nitrided 4H-SiC/SiO$_2$ stack with (0001) and (000-1) interfaces, O atom (bonded to 3 Si at 1.82 to 1.86 Å; 4.2 Å from the defect's centre; 1.0 Å into the amorphous SiO2 from the interface at the Si face (0001) of 4H-SiC) at an O vacancy (charge +2; 3.0 Å into the amorphous SiO2 from the interface at the Si face (0001) of 4H-SiC) in a stack; HSE06 (remark: one small model of the interface); ground-state O partial charge from intrinsic atomic orbitals -0.81 e